* Sc3Zn7Ga2 (space group C2/m, No. 12), (100) slab, 4.2 Å thick film: DFT (r2SCAN) ⟨dNN⟩ 2.550 Å, slab thickness between the outermost nuclei 2.760 Å, closest atom–atom distance 2.400 Å
* Cu2O3 (space group Fdd2, No. 43): DFT (r2SCAN) a-axis lattice constant 9.577 Å, b-axis length 11.88 Å, unit cell dimension c 3.447 Å
* La2O3 (space group R-3c, No. 167), (0001) slab, 5.1 Å thick film: DFT-PBEsol E_vac − E_CBM 1.04 eV [experiment: La2O3 (P-3m1): electron affinity 1.9 eV]
* ZnSbI (space group Cmcm), neutral I-on-Zn antisite, 30-atom cell, from the pure elements: r2SCAN+D3(BJ) formation enthalpy 1.77 eV
* Hf3TiC3N (space group Amm2): WC electronic DOS in a window of about ±0.4 eV centered on the Fermi energy 0.208 states/eV per atom
* LaScPd2Ga2 (space group P-3m1, No. 164), (10-10) slab, 7.7 Å thick film: r2SCAN+SOC electron work function 3.70 eV
* AgHg2TlS4 (space group I-42m, No. 121), cadmium dopant on a mercury site, 1/8 substitution: hybrid DFT (HSE06) calculated largest spacing between adjacent energy levels near the Fermi level 0.456 eV, calculated E_LUMO − E_HOMO 0.456 eV
* Pt9Pd2Sb (space group P4/mmm), neutral Pt vacancy (site 2 of 4), 24-atom cell: DFT (r2SCAN) electronic DOS in a window of about ±0.4 eV centered on the Fermi energy 1.031 states/eV per atom
* Sc3VRu4 (space group P4/mmm, No. 123), tantalum dopant on a scandium site (14-fold site), 1/12 substitution: r2SCAN+SOC electronic DOS in a window of about ±0.4 eV centered on the Fermi energy 0.474 states/eV per atom
* ordered Hg0.5Zn0.5Te (space group Pmn21, No. 31), (100) slab, 4.4 Å thick film: DFT (r2SCAN) E_vac − E_CBM 3.50 eV
* Ir2CoZn, (110) film, about 8 Å thick, with Ru for the outermost Co: hybrid DFT (HSE06) (remark: doubtful) electron work function 5.00 eV
* SnGe4SiN8 (space group I-4, No. 82), neutral vacant nitrogen site (next to 2 Ge and 1 Si), 28-site supercell, all Δμ = 0 relative to the elemental phases: TM (remark: doubtful: it includes the strain energy of another functional's geometry) formation enthalpy 3.22 eV
* LaYGeSe (space group R3m, No. 160), neutral vacant selenium site, 28-site supercell, all Δμ = 0 relative to the elemental phases: DFT (r2SCAN) formation enthalpy 4.98 eV
* Ca3Y3AgS8 (space group R-3m, No. 166), neutral vacant calcium site, 30-site supercell, all Δμ = 0 relative to the elemental phases: DFT (r2SCAN) formation enthalpy 4.65 eV
* In4Sb3Se (space group I-42m, No. 121), neutral indium-on-selenium antisite, 32-site supercell, all Δμ = 0 relative to the elemental phases: DFT (r2SCAN) formation enthalpy 0.19 eV
* HfZr2SnSe8 (space group P-3m1, No. 164), vanadium dopant on a tin site, 1/4 substitution: rMS-RPBEl (remark: doubtful: the moment doesn't fit the electron count, so bands are partly filled on this k-mesh) cell spin magnetic moment 1.222 μB, maximum spin magnetic moment on a single atom 1.457 μB